Computed values

Crystal	Case	Functional	Remark	Result
gas-phase reaction MoF6 + SiH(NH2)3 → MoHF5 + SiF(NH2)3	second reactant: a molecular model of a hydride on nitride; surface modeled: silicon nitride	ωB97M-V//ωB97X-D3(BJ)	not checked against measurements	singlet TS enthalpy relative to isolated reactants (T = 298 K) 27.9 kJ/mol
gas-phase reaction SiCl3(CH2CH2CH3) + SiH(OSiH3)3 → SiHCl2(CH2CH2CH3) + SiCl(OSiH3)3	second reactant: a molecular model of a hydride; surface modeled: silica	PBE0-D3(BJ)//ωB97X-D3(BJ)	not checked against measurements	singlet TS enthalpy relative to isolated reactants (T = 298 K) 154.7 kJ/mol
gas-phase reaction Rh(acac)(cod) + H2 → RhH(cod) + Hacac	acac: acetylacetonato, cod: 1,5-cyclooctadiene	r2SCAN-D4//PBE0-D3(BJ)	not checked against measurements; the saddle lies below the separated products; oxidative addition wasn't searched	HTS − ΣH(separated reactants) at 298 K, one step 106.9 kJ/mol
gas-phase oxidative addition of HI to PtCl2(CO)2 to form PtHCl2I(CO)2	-	r2SCAN-D4//ωB97X-D3(BJ)	the same calculation in ωB97M-V missed its lab check on activation energies	singlet TS enthalpy relative to isolated reactants (T = 298 K) 116.2 kJ/mol
gas-phase reaction PH2(OMe) → PH3 + HCHO	-	ωB97M(2)//PBE0-D3(BJ)	not checked against measurements	one-step enthalpic barrier at 298 K 318.6 kJ/mol
the gas-phase reaction Al(acac)3 + NH3 → Al(NH2)(acac)2 + Hacac	acac: acetylacetonato	ωB97M(2)//ωB97M-V	not checked against measurements; the barrier from the reactants' complex may be much higher	HTS − ΣH(separated reactants) at 298 K, one step 134.2 kJ/mol
gas-phase reaction cyclo[CH(SiH3)CHCHCHCH] → cyclo[C(SiH2)CHCHCHCH] + H2	-	ωB97M-V//PBE0-D3(BJ)	this method missed its lab check on main-group barriers	enthalpy barrier at 298 K for one step 311.4 kJ/mol
gas-phase reaction Si(CH3)2(N(CH3)2)2 + SiCl(OSiH3)3 → SiCl(CH3)2(N(CH3)2) + Si(OSiH3)3(N(CH3)2)	second reactant: a molecular model of a chloride; surface modeled: silica	ωB97M-V//ωB97X-D3(BJ)	not checked against measurements; part of the path wasn't followed, so the barrier may be higher	singlet TS enthalpy relative to isolated reactants (T = 298 K) 77.4 kJ/mol
the gas-phase reaction Al(C2H5)2(CH3O) → AlH(C2H5)2 + HCHO	-	ωB97M(2)//PBE0-D3(BJ)	the same calculation in ωB97M-V missed its lab check on main-group barriers; the saddle lies below the separated products	enthalpy barrier at 298 K for one step 185.6 kJ/mol
gas-phase reaction TeH(OEt) → TeH(OH) + C2H4	-	ωB97M(2)//PBE0-D3(BJ)	not checked against measurements	one-step enthalpic barrier at 298 K 251.4 kJ/mol
the gas-phase reaction B(tBu)Cl2 → BHCl2 + Me2C=CH2	-	PBE0-D3(BJ)	the same calculation in ωB97M-V missed its lab check	one-step enthalpic barrier at 298 K 158.5 kJ/mol; ΔS‡ (298 K, 1 bar), one step -18 J/(mol K)
gas-phase reaction HfEt4 + H2O → HfEt3(OH) + C2H6	-	ωB97M-V//PBE0-D3(BJ)	not checked against measurements; the reactants first form a complex; the barrier from the reactants' complex may be much higher	HTS − ΣH(separated reactants) at 298 K, one step -21.9 kJ/mol; Gibbs free energy of activation at 298 K and 1 bar (one step, relative to separated reactants) 31 kJ/mol; Gibbs free energy of activation at 500 K and 1 bar (one step, relative to separated reactants) 66 kJ/mol; Gibbs free energy of activation at 700 K and 1 bar (one step, relative to separated reactants) 99 kJ/mol
gas-phase reaction GaH3 + H2S → GaH2(SH) + H2	-	CCSD(T)//PBE0-D3(BJ)	not checked against measurements; the barrier from the reactants' complex may be much higher	HTS − ΣH(separated reactants) at 298 K, one step 35.9 kJ/mol
the gas-phase abstraction Ir(EtCp)(cod) + OH → Ir(cyclo[CH2CH2CHCHCH2CHCHCH])(EtCp) + H2O	cod: 1,5-cyclooctadiene	ωB97M-V//ωB97X-D3(BJ)	this method missed its lab check on activation energies	ΔH‡(298 K) relative to separated reactants on the doublet surface -18.2 kJ/mol
gas-phase reaction ZrCl3(NEtMe) → ZrCl3(NHMe) + C2H4	-	ωB97M-V//PBE0-D3(BJ)	not checked against measurements	one-step enthalpic barrier at 298 K 312.7 kJ/mol; ΔG‡ (298 K, 1 bar), one step 311 kJ/mol; ΔG‡ (500 K, 1 bar), one step 310 kJ/mol; ΔG‡ (700 K, 1 bar), one step 308 kJ/mol
the gas-phase ligand exchange MoI4 + Si2H6 → MoHI3 + SiH3SiH2I	-	PBE0-D3(BJ)//ωB97X-D3(BJ) (ωB97X-V for some structures)	not checked against measurements	enthalpy of activation at 298 K (triplet pathway, from separated reactants) 55.7 kJ/mol
the gas-phase reaction MoOCl4 + Si(OH)(CH3)(OSiH3)2 → Mo(OSi(CH3)(OSiH3)2)(OH)Cl4	second reactant: a molecular model of a silanol beside a methyl; surface modeled: a low-k organosilicate	ωB97M-V//ωB97X-D3(BJ) (ωB97X-V for some structures)	not checked against measurements	singlet TS enthalpy relative to isolated reactants (T = 298 K) 94.5 kJ/mol
the gas-phase reaction GaMe2(OiPr) + NH3 → GaMe(NH2)(OiPr) + CH4	-	PBE0-D3(BJ)	not checked against measurements; the barrier from the reactants' complex may be much higher	HTS − ΣH(separated reactants) at 298 K, one step 76.7 kJ/mol; entropy of activation at 298 K and 1 bar (elementary step, from separated reactants) -158 J/(mol K)
the gas-phase reaction Si(NMe2)3(OEt) → Si(NMe2)3(OH) + C2H4	-	ωB97M(2)//PBE0-D3(BJ)	not checked against measurements	one-step enthalpic barrier at 298 K 268.7 kJ/mol
gas-phase reaction SbH2(NEtMe) → SbH3 + MeN=CHMe	-	ωB97M-V//PBE0-D3(BJ)	not checked against measurements	one-step enthalpic barrier at 298 K 261.0 kJ/mol; ΔG‡ (298 K, 1 bar), one step 261 kJ/mol; ΔG‡ (500 K, 1 bar), one step 260 kJ/mol; ΔG‡ (700 K, 1 bar), one step 260 kJ/mol
formation of SiCl3 and HCl from SiCl4 and a free H atom via gas-phase abstraction	-	PBE0-D3(BJ)//ωB97X-D3(BJ)	the same calculation in ωB97M-V missed its lab check on activation energies	ΔH‡(298 K) relative to separated reactants on the doublet surface 61.0 kJ/mol
gas-phase reaction SiH3N(C(CH3)(NCH3))(CH3) → SiHN(C(CH3)(NCH3))(CH3) + H2	-	CCSD(T)//PBE0-D3(BJ)	the same calculation in ωB97M-V missed its lab check on main-group barriers	enthalpy barrier at 298 K for one step 240.8 kJ/mol
the gas-phase reaction SiI3OCH3 → SiHI3 + HCHO	-	r2SCAN-D4//PBE0-D3(BJ)	the same calculation in ωB97M-V missed its lab check on main-group barriers	enthalpy barrier at 298 K for one step 307.2 kJ/mol
gas-phase reaction CrO2Cl2 + NH3 → CrO2Cl(NH2) + HCl	-	CCSD(T)//PBE0-D3(BJ)	not checked against measurements; the program warned about an electronic state; the barrier from the reactants' complex may be much higher	HTS − ΣH(separated reactants) at 298 K, one step 72.9 kJ/mol